Task: estimate the HISS result for an O vacancy near the interface of SiO2 on the polar faces of 4H-SiC (0.7 Å into the amorphous SiO2 from interface 2, the C face, (000-1), of 4H-SiC against SiO2) (remark: one site in one model; one charge is only metastable; the defect moves or rebonds away from this site; the same calculation in HSE06 missed its lab check).
Answer: position of the 0/-2 charge transition level relative to the valence-band maximum of 4H-SiC 4.00 eV